Calculated properties

- TiO2 in the rutile structure with Si occupying 3 of the Ti sites in 8 formula units, one SQS realization, zero-stress geometry, s.g. P-1: r²SCAN+rVV10 (remark: not checked against measurements; functionals give different space groups) O contribution to the valence band maximum 0.97, CBM Ti fraction 0.89, CBM O fraction 0.09